First-principles data

## SiIN(C(CH3)(NCH3))(CH3) on the Ni/Si-terminated (010) surface of NiSi (axes b < a < c)
rev-vdW-DF2 results
intramolecular N–Si bond length of the adsorbed species: 1.76 angstrom
intramolecular Si–I bond length of the adsorbed species: 2.55 angstrom